DFT results

According to r2SCAN, TiZnAl (Immm, #71) has an electrical resistivity at 300 K of 28.8 micro-ohm cm.

According to PET-MAD-S 1.6 (machine-learned potential), Mg3ZnAg2 (P4/mmm) (remark: without LO-TO splitting) has a highest optical phonon frequency at Γ of 248 cm^-1.